Simulation summary

In6SbO12 (R-3, no. 148) / DFT-r2SCAN / theoretical whole band gap of the insulating spin: 2.20 eV
K2Na2HgP2 (R-3m, no. 166) / r2SCAN+rVV10 / field gradient Vzz (K): 0.64 ×10²¹ V/m² / field gradient's asymmetry (K): 0.00 / quadrupole coupling size (K): 0.927 MHz / highest NQR line (K): 0.464 MHz / field gradient Vzz (Na): 1.58 ×10²¹ V/m² / field gradient's asymmetry (Na): 0.00
Y6AgGa2 (Immm) / DFT-r2SCAN / permittivity at 633 nm (ε1): -0.92 / permittivity at 633 nm (ε2): 15
Mg4SnSe6 (Cc, no. 9) / r2SCAN+rVV10 shifted to the HSE06 gap / refractive index at long wavelengths: 2.35 / electronic permittivity: 5.52 / refractive index at 589 nm: 2.52 / birefringence at long wavelengths: 0.135 / birefringence at 589 nm: 0.190 / onset of direct absorption at 1 per μm: 2.74 eV
CaCu4P3 (P4/mmm) / DFT-r2SCAN / plasma frequency: 4.22 eV / rms Fermi velocity: 6.08 ×10⁵ m/s / resistivity times mean free path: 17.9 ×10⁻¹⁶ Ω m² / lowest plasma frequency: 4.12 eV / highest plasma frequency: 4.41 eV / resistivity times mean free path along best axis: 16.1 ×10⁻¹⁶ Ω m²
Ba3Gd4O9 (R3, no. 146) / r2SCAN shifted to the HSE06 gap / refractive index at 589 nm (across c): 1.99 / refractive index at 589 nm (along c): 2.01
Pd7Au3In (P1, no. 1) / DFT-r2SCAN / nearest neighbours (Pd–Au): 2.78 Å / nearest neighbours (Pd–In): 2.79 Å
C16H18Se2 (P-1, no. 2) / r2SCAN+rVV10 / hole mass (at 15° from the normal to the ab plane): 3.6 m_e / hole mass (at 20° from a): 12 m_e / hole mass (at 15° from b): 15 m_e